First-principles data

[rev-vdW-DF2] MoF6 adsorbed on Si-terminated tetragonal MoSi2(112) precovered with 6.5 Cl per nm², 1.24 nm² cell (remark: the surface itself rearranges; the layer rearranges into a higher form than its reference, and a lower one may exist; may include a further rebuilding of the surface): net Bader charge of the adsorbate = -0.96 e, adsorption-induced work function change = 0.29 eV, harmonic ν_max of the adsorbate = 687 cm⁻¹